Computed values

Formula	Space group	Method	Remark	Energy of formation [eV/atom]
NbTa₂Ge₄Si₂	C222	GGA-PBEsol	-	-0.4
In₂AlGa₃Sb₆	Cm	rev-vdW-DF2	doubtful: it includes the strain energy of another functional's geometry	0.0